Task: estimate the r2SCAN-D4//PBE0-D3(BJ) result for the gas-phase reaction InH2(NEtMe) → InH2 + NEtMe (remark: not checked against measurements).
Answer: bond strength as the dissociation enthalpy at T = 298 K 241.8 kJ mol⁻¹

Task: estimate the r2SCAN-D4//ωB97X-D3(BJ) result for the gas-phase dissociative electron attachment e⁻ + SiEtCl2 → SiEtCl⁻ + Cl (remark: not checked against measurements).
Answer: thermochemical reaction threshold ΔE(0 K) 2.62 eV

Q: What does PBE0-D3(BJ) give for the gas-phase reaction Ta(OEt)5 + SiH4 → TaH(OEt)4 + SiH3(OEt) (remark: not checked against measurements)?
A: The ΔH_rxn at 298 K is 48.1 kJ mol⁻¹ and the ΔS_rxn at 298 K and 1 bar is 39 J/(mol K).

Task: estimate the DFT (r2SCAN) result for a Ga vacancy near the interface of Al2O3 on GaN(0001) (6.1 Å into the GaN from interface 1, the Ga face, (0001), of GaN against Al2O3, at a site bonded to 4 N) (remark: one site in one model; a metastable level in HSE06; the defect moves or rebonds away from this site; not converged with the cell's size; the same calculation in HSE06 missed its lab check).
Answer: ε(+3/0) − E_VBM, GaN 0.26 eV